We ran r2SCAN+rVV10 on a film of cubic Ba3SnO(100) on hexagonal Dy(10-10) and found that its ideal work of separation is 1.49 J m-2, its shortest nearest-neighbor distance across the interface is 3.04 angstrom and its work function of the film minus that of the substrate is -0.48 eV.
We ran r2SCAN+rVV10 on a film of hexagonal WN(0001) on C15 ScNi2(111) and found that its ideal work of separation is 5.90 J m-2, its shortest nearest-neighbor distance across the interface is 2.53 angstrom and its work function of the film minus that of the substrate is 0.60 eV.
We ran r2SCAN+rVV10 on a film of rhombohedral InSe(0001) on zircon-type TaBO4(110) and found that its ideal work of separation is 0.21 J m-2, its shortest nearest-neighbor distance across the interface is 3.20 angstrom and its interface dipole potential step ΔV is 0.12 eV.
When ScNi2 on top of Ga2AsSb(110) is calculated with r2SCAN with HSE06 band edges (remark: this method failed its lab check), the E_c − E_F at the interface is -0.01 eV and the E_F − E_v at the interface is 0.42 eV.
When MoSi2-type TaNi2(001) on cubic SrS(100) is calculated with r2SCAN+rVV10 with HSE06 band edges (remark: this method failed a lab check: a barrier's change between two metals on one substrate), the E_c − E_F at the interface is 0.48 eV and the E_F − E_v at the interface is 2.94 eV.
When a GaN channel with an a-La0.9Zr0.1O0.94N0.4 dielectric is calculated with r2SCAN with hybrid band edges (remark: a learned potential made the glass; this method failed a lab check: barrier for electrons), the conduction band offset (insulator relative to the semiconductor) is 0.616 eV.
We ran r2SCAN+rVV10 on a film of cubic SiC2N4(110) on cubic ErAuSn(110) and found that its ideal work of separation is 1.15 J m-2, its shortest nearest-neighbor distance across the interface is 2.25 angstrom and its interface dipole potential step ΔV is 0.15 eV.
When a film of orthorhombic RuB2(100) on monoclinic CuNbO3(021) is calculated with r2SCAN+rVV10, the shortest nearest-neighbor distance across the interface is 1.43 angstrom and the interface dipole potential step ΔV is 0.09 eV.
We ran DFT (r2SCAN) on Te in place of Ge at the interface of GeO2 on Ge(001) (1.55×10¹⁴ per cm²) (remark: energies inside the oxide are probably several eV too high; a lone dopant may differ; an idealized interface; this method failed its lab check) and found that its energy of the substitutional solute deep inside the Ge region, relative to the primary interface site is 1.58 eV, its relative energy ΔE (Ge site, Ge atomic layer 6, main interface site = 0) is 1.60 eV, its energy at the substitutional site in the third Ge atomic layer relative to the main interface site is 0.83 eV, its dopant energy on the Ge lattice site in the second Ge atomic layer from the interface, relative to the primary interface site is 0.00 eV, its total energy with the impurity replacing Ge in the first atomic layer of Ge minus that with it at the main interface site is 1.41 eV and its site preference energy for O substitution in the interface, measured from the main interface site is 0.03 eV.
We ran r2SCAN with HSE06 band edges on VGe2 on top of GaP(110) (remark: this method failed its lab check) and found that its E_c − E_F at the interface is 1.15 eV and its E_F − E_v at the interface is 1.08 eV.
When a film of hexagonal SrAg5(0001) on hexagonal Na3As(0001) is calculated with r2SCAN+rVV10 (remark: this method failed a lab check: work of separation), the ideal work of separation is 0.77 J m-2.
We ran r2SCAN+rVV10 on Fm-3m Pd(111) on I4/mmm WSi2(101) and found that its ideal work of separation is 4.31 J m-2, its shortest nearest-neighbor distance across the interface is 2.19 angstrom and its work function of the film minus that of the substrate is 0.13 eV.
We ran r2SCAN+rVV10 on Co(0001)/Li3PO4(110) and found that its equilibrium interface separation d_eq is 2.49 angstrom.
We ran r2SCAN+rVV10 with HSE06 band edges on cubic BaNbO3(110) on cubic SiGe(110) (remark: this method failed a lab check: a barrier's change between two metals on one substrate) and found that its E_c − E_F at the interface is 0.89 eV and its E_F − E_v at the interface is 0.11 eV.
When Ca on InAlP2(001) is calculated with DFT (r2SCAN), the interface energy per unit area is -2.59 J m-2.
When a film of tetragonal LaOBr(001) on fluorite-type NiSi2(110) is calculated with r2SCAN+rVV10 (remark: this method missed its lab check), the normal component of the film's electronic dielectric tensor is 4.27.
When a film of rhombohedral NaInS2(10-14) on orthorhombic AlInN2(010) [wurtzite (10-10)] is calculated with r2SCAN+rVV10, the ideal work of separation is 0.99 J m-2, the shortest nearest-neighbor distance across the interface is 2.22 angstrom and the interface dipole potential step ΔV is -0.30 eV.
When VNi2Ga on top of Cd2SeTe(110) is calculated with DFT (r2SCAN), the interface energy per unit area is 0.87 J m-2.
When hexagonal Cr2AlC(10-10) on cubic NaBr(100) is calculated with r2SCAN+rVV10 with HSE06 band edges (remark: this method failed a lab check: a barrier's change between two metals on one substrate), the E_c − E_F at the interface is 2.20 eV and the E_F − E_v at the interface is 3.14 eV.
When Mo(110)/corundum-structured Al2O3(01−12) is calculated with r2SCAN+rVV10 with HSE06 band edges, the E_c − E_F at the interface is 3.68 eV.
When a film of cubic LaPb3(100) on cubic MnS(100) is calculated with r2SCAN+rVV10 (remark: this method failed a lab check: work of separation), the ideal work of separation is 0.83 J m-2.
When F-43m BeTe(110) on I-42d AgInS2(110) is calculated with r2SCAN+rVV10, the work of separation W_sep is 1.27 J m-2, the distance between the closest film and substrate atoms is 2.05 angstrom and the interfacial dipole shift is -0.07 eV.
When zinc-blende BeTe(110) deposited on tetragonal CdSnP2(110) is calculated with r2SCAN+rVV10 (remark: not checked against measurements), the barrier height for holes going from the film to the substrate is 0.08 eV and the barrier height for electrons going from the substrate to the film is 1.28 eV.
We ran HSE06 + SOC on Ga0.9375In0.0625N/Ga0.75In0.25N, (0001) orientation, at the in-plane lattice constant of Ga0.9375In0.0625N and found that its barrier height for electrons going from the first layer to the second layer is -0.461 eV, its calculated bandgap of the first layer is 2.942 eV and its calculated bandgap of the second layer is 2.298 eV.